Simulation summary

A free-standing 2D crystal of At2Pb (P63mc) (4L) was studied in HSE06 hybrid DFT, where its ionization energy equals 6.06 eV.